DFT results

## clean W(110) surface, reaction [C4H9S]* + Ta(NMe2)5 → NMe2* + [C4H9S]Ta(NMe2)4 (Ta(NMe2)5 = pentakis(dimethylamido)tantalum) at a full inhibitor layer of butanethiol (bound by BuSH → C4H9S* + ½ H2; 6.1 per nm²), less one molecule per cell,, A = 1.48 nm² per cell
r2SCAN+rVV10 results
remark: not checked against measurements; an inhibitor lifts off the surface, over an unknown barrier; from a constrained structure, not a true saddle; the reference layer relaxed to a lower form
transition-state energy (relative to the separated reactants): 7.95 eV
activation barrier (from the adsorbed state): 8.62 eV